RbLiCrO4 (space group P63), Pt substituting for Li, 1 in 6; r2SCAN+rVV10; net spin moment of the cell: 1 μB; largest spin moment on one atom: 0.813 μB
Ti-Ru-Ni-Al compound TiRu2Ni3Al4, (110) thin film, about 8 Å thick; LDA; work function: 4.9 eV
platinum boride PtB, (100) thin film, about 8 Å thick, with Ni for the outermost Pt; PBEsol; work function: 5.1 eV
Ta6S11Br (space group No. 157), close pair; r2SCAN+D3(BJ) (remark: doubtful: the cells may differ in a second way, such as a distortion that only some of them made, so their differences needn't come from the stated change); interaction energy of the pair (negative for attraction): 0.101 eV
orthorhombic Cu2ZnSiSe4, bismuth dopant on a silicon site, 1 in 4; PBEsol (remark: doubtful); net spin moment of the cell: 0.445 μB; largest spin moment on one atom: 0.046 μB
NbMoSe2Te2 (space group No. 8), two-dimensional crystal, 1 layer; OFR2 (remark: doubtful); work function: 4.9 eV
stannite-type Cu2ZnGeS4; DD-r2SCANH; computed widest gap near the Fermi level: 1.628 eV; computed gap between filled and empty levels: 1.628 eV; vs measured: band gap 2.25 eV (stannite, 300 K, direct)
TaWCr2 (space group Fm-3m), (110) surface, 6.4 Å film; HSE06; density of states within about 0.2 eV of the Fermi level: 0.830 states/eV per atom
FeCoNi3 (space group I4mm), (110) surface, 3.5 Å film; LDA; density of states within about 0.2 eV of the Fermi level: 1.647 states/eV per atom; spin polarisation near the Fermi level: -76.22 %; largest spin moment on one atom: 3.026 μB
La-Al-Tl-Sn compound La3AlTl3Sn2 (space group No. 8); r2SCAN; volume: 30 Å³/atom
Sc-Ni-Au compound ScNi2Au (space group No. 123), neutral scandium antisite on the nickel site, 32-atom cell; r2SCAN+rVV10 (remark: doubtful); density of states within about 0.4 eV of the Fermi level: 0.334 states/eV per atom
yttrium scandium niobium germanide YScNb2Ge2 (space group No. 99), neutral scandium antisite on the yttrium site, 24-atom cell, from the pure elements; vdW-DF-cx (remark: doubtful: it includes the strain energy of another functional's geometry); defect formation energy: 0.1 eV
La5Cu4Zn (space group P4/mmm), (110) surface, 10.2 Å film; HSEsol; density of states within about 0.2 eV of the Fermi level: 0.821 states/eV per atom
lanthanum nickel germanide LaNiGe3 (space group No. 107), (100) surface plane, 4.4 Å film; r2SCAN; mean distance to the nearest neighbour: 2.532 Å; distance between the film's outermost nuclei: 2.661 Å; shortest distance between two atoms: 2.335 Å
NiCu3 (space group P4/mmm), Mn substituting for Cu (next to 8 Cu and 4 Ni), 1 in 24; r2SCAN+rVV10 (remark: doubtful: it includes the strain energy of another functional's geometry); substitution energy: -0.5 eV
lanthanum hafnium oxide La2Hf3O9 (space group No. 197); PBEsol; computed widest gap near the Fermi level: 2.977 eV; computed gap between filled and empty levels: 2.977 eV
Cr-Fe-Co compound CrFeCo2 (space group No. 123), neutral iron vacancy, 32-atom cell; r2SCAN (remark: doubtful: the run may have ended in a false, metastable or unconverged electronic or spin state); mean outward shift of the defect site's first shell of neighbours: -0.106 Å; largest shift of a host atom: 0.489 Å
orthorhombic Cu2GeSe3, gallium dopant on a germanium site, 1 in 5; PBEsol (remark: doubtful: it relaxed to a cell whose proportions differ from the given one's by over 8%); density of states within about 0.4 eV of the Fermi level: 0.241 states/eV per atom
Nb-Pd compound Nb8Pd, (001) thin film, about 14 Å thick ({110} on the underlying cubic axes), with Zr for the outermost Nb; MS-B86bl; density of states within about 0.2 eV of the Fermi level: 1.391 states/eV per atom
hafnium tantalum carbide HfTa3C4 (space group No. 65), neutral hafnium vacancy, 32-atom cell; TM; density of states within about 0.4 eV of the Fermi level: 0.249 states/eV per atom
delafossite ScCuO2 (space group No. 166), gold dopant on a copper site, 12.5% Au; HSE06; lattice constant a: 3.225 Å; lattice constant c: 17.20 Å; mean distance from the doped site to its 2 nearest neighbours: 1.976 Å; change in volume per atom: 1.024 %
Y-Ru-Pt-Ga compound Y2RuPt3Ga4 (space group No. 115), neutral ruthenium vacancy, 40-atom cell; r2SCAN+SOC; density of states within about 0.4 eV of the Fermi level: 0.464 states/eV per atom
CaZnS2 (space group Pmmn); r2SCAN+rVV10 (remark: doubtful: it includes the strain energy of another functional's geometry); energy of formation: -1.6 eV/atom
CsMg4PAs2 (space group No. 123), tellurium dopant on a phosphorus site, 1 in 4; r2SCAN; lattice constant a: 4.478 Å; lattice constant c: 10.79 Å; mean distance from the doped site to its 8 nearest neighbours: 2.990 Å; change in volume per atom: 2.651 %